AuLa2Ni (No. 26) by r2SCAN -> elastic constant (C11) 87.3 GPa, elastic constant (C12) 59.1 GPa, elastic constant (C13) 53.9 GPa, elastic constant (C22) 88.5 GPa, elastic constant (C23) 60.1 GPa, elastic constant (C33) 83.5 GPa